DFT results

We ran r²SCAN+rVV10 on the (10-10) surface of Bi3OTe3 (P63/m) and found that its surface energy is 0.41 J/m2.